crystal & symmetry & theory & volume [Å³ per atom] \\
\hline
InAl2NSb2 & I-4m2 & LDA & 21.7 \\